{"formula": "Ta4BC2", "sg": "Cmcm", "xc": "r2SCAN", "ε2 at 0.5 eV excluding the intraband (Drude) term": 52, "ε2 at 0.75 eV excluding the intraband (Drude) term": 41, "ε2 at 1 eV excluding the intraband (Drude) term": 37, "ε2 at 1.25 eV excluding the intraband (Drude) term": 35, "ε2 at 1.5 eV excluding the intraband (Drude) term": 32, "ε2 at 2 eV excluding the intraband (Drude) term": 25}
{"formula": "Ni3Pb2S2", "sg": "R-3m", "xc": "r2SCAN", "ε2 at 3 eV excluding the intraband (Drude) term": 12, "ε2 at 5 eV excluding the intraband (Drude) term": 7.3}
{"formula": "orthorhombic Ta2NbP", "sg": "Cmcm", "xc": "r2SCAN", "ε2 at 0.5 eV excluding the intraband (Drude) term": 96, "ε2 at 0.75 eV excluding the intraband (Drude) term": 62, "ε2 at 1 eV excluding the intraband (Drude) term": 38, "ε2 at 1.25 eV excluding the intraband (Drude) term": 31, "ε2 at 1.5 eV excluding the intraband (Drude) term": 27, "ε2 at 2 eV excluding the intraband (Drude) term": 23}
{"formula": "monoclinic Y6As2P3Te", "sg": "C2/m", "xc": "r2SCAN", "ε2 at 0.5 eV excluding the intraband (Drude) term": 1.7, "ε2 at 0.75 eV excluding the intraband (Drude) term": 0.46, "ε2 at 1 eV excluding the intraband (Drude) term": 0.27, "ε2 at 1.25 eV excluding the intraband (Drude) term": 0.37, "ε2 at 1.5 eV excluding the intraband (Drude) term": 2.3, "ε2 at 2 eV excluding the intraband (Drude) term": 7.7}
{"formula": "orthorhombic Sc6Ru5Au", "sg": "Immm", "xc": "r2SCAN", "ε2 at 0.5 eV excluding the intraband (Drude) term": 56, "ε2 at 0.75 eV excluding the intraband (Drude) term": 25, "ε2 at 1 eV excluding the intraband (Drude) term": 16, "ε2 at 1.25 eV excluding the intraband (Drude) term": 15, "ε2 at 1.5 eV excluding the intraband (Drude) term": 13, "ε2 at 2 eV excluding the intraband (Drude) term": 14}
{"formula": "tetragonal MgCo2NiC", "sg": "P4/mmm", "xc": "r2SCAN", "ε2 at 3 eV excluding the intraband (Drude) term": 8.3, "ε2 at 5 eV excluding the intraband (Drude) term": 7.1}
{"formula": "monoclinic La2Ru2GaSn", "sg": "Cm", "xc": "r2SCAN", "ε2 at 0.5 eV excluding the intraband (Drude) term": 34, "ε2 at 0.75 eV excluding the intraband (Drude) term": 38, "ε2 at 1 eV excluding the intraband (Drude) term": 29, "ε2 at 1.25 eV excluding the intraband (Drude) term": 25, "ε2 at 1.5 eV excluding the intraband (Drude) term": 22, "ε2 at 2 eV excluding the intraband (Drude) term": 21}
{"formula": "monoclinic Ca3Ge2Si2", "sg": "C2/m", "xc": "r2SCAN", "ε2 at 3 eV excluding the intraband (Drude) term": 15, "ε2 at 5 eV excluding the intraband (Drude) term": 7.0}
{"formula": "monoclinic La2Ni3Si2", "sg": "P2_1/c", "xc": "r2SCAN", "ε2 at 3 eV excluding the intraband (Drude) term": 12, "ε2 at 5 eV excluding the intraband (Drude) term": 7.4}
{"formula": "rhombohedral Rh3Pb2Se2", "sg": "R-3m", "xc": "r2SCAN", "ε2 at 0.5 eV excluding the intraband (Drude) term": 39, "ε2 at 0.75 eV excluding the intraband (Drude) term": 34, "ε2 at 1 eV excluding the intraband (Drude) term": 40, "ε2 at 1.25 eV excluding the intraband (Drude) term": 28, "ε2 at 1.5 eV excluding the intraband (Drude) term": 21, "ε2 at 2 eV excluding the intraband (Drude) term": 14}
{"formula": "monoclinic AuSi", "sg": "C2/m", "xc": "r2SCAN", "ε2 at 0.5 eV excluding the intraband (Drude) term": 0.74, "ε2 at 0.75 eV excluding the intraband (Drude) term": 4.8, "ε2 at 1 eV excluding the intraband (Drude) term": 9.2, "ε2 at 1.25 eV excluding the intraband (Drude) term": 17, "ε2 at 1.5 eV excluding the intraband (Drude) term": 19, "ε2 at 2 eV excluding the intraband (Drude) term": 27}
{"formula": "hexagonal PtIn3Ga3Ge2", "sg": "P-62m", "xc": "r2SCAN", "ε2 at 3 eV excluding the intraband (Drude) term": 13, "ε2 at 5 eV excluding the intraband (Drude) term": 4.4}
{"formula": "orthorhombic MgHfPt4Si2", "sg": "Amm2", "xc": "r2SCAN", "ε2 at 0.5 eV excluding the intraband (Drude) term": 20, "ε2 at 0.75 eV excluding the intraband (Drude) term": 17, "ε2 at 1 eV excluding the intraband (Drude) term": 20, "ε2 at 1.25 eV excluding the intraband (Drude) term": 19, "ε2 at 1.5 eV excluding the intraband (Drude) term": 16, "ε2 at 2 eV excluding the intraband (Drude) term": 19}
{"formula": "monoclinic La6SiSb2Se3", "sg": "C2/m", "xc": "r²SCAN+rVV10", "ε2 at 0.5 eV excluding the intraband (Drude) term": 4.8, "ε2 at 0.75 eV excluding the intraband (Drude) term": 1.8, "ε2 at 1 eV excluding the intraband (Drude) term": 1.7, "ε2 at 1.25 eV excluding the intraband (Drude) term": 3.8, "ε2 at 1.5 eV excluding the intraband (Drude) term": 5.5, "ε2 at 2 eV excluding the intraband (Drude) term": 6.0}
{"formula": "La2Ir2Al", "sg": "Cmce", "xc": "r2SCAN", "ε2 at 3 eV excluding the intraband (Drude) term": 15, "ε2 at 5 eV excluding the intraband (Drude) term": 8.2}
{"formula": "LaCu4Si2", "sg": "Cmmm", "xc": "r2SCAN", "ε2 at 0.5 eV excluding the intraband (Drude) term": 34, "ε2 at 0.75 eV excluding the intraband (Drude) term": 23, "ε2 at 1 eV excluding the intraband (Drude) term": 21, "ε2 at 1.25 eV excluding the intraband (Drude) term": 18, "ε2 at 1.5 eV excluding the intraband (Drude) term": 13, "ε2 at 2 eV excluding the intraband (Drude) term": 14}